DFT results

| formula | symmetry | case | theory | result |
|---|---|---|---|---|
| Ni$_2$PtTiSi$_4$ | #6 | uniaxially strained by -3% along [001] | r²SCAN | distance from Si to its farthest first-shell neighbor 2.673 Å; avg. transverse strain ε$_T$ 1.131 % |
| Al$_8$SiCN$_4$S$_2$ | #38 | - | r²SCAN | distance from Si to its farthest first-shell neighbor 2.288 Å |
| Rh$_2$La$_2$SiGeN$_2$ | #74 | at 2.5 GPa | r²SCAN | distance from Si to its farthest first-shell neighbor 1.761 Å; volumetric strain -1.587 % |
| TiSiGe | #43 | - | r²SCAN | distance from Si to its farthest first-shell neighbor 2.840 Å |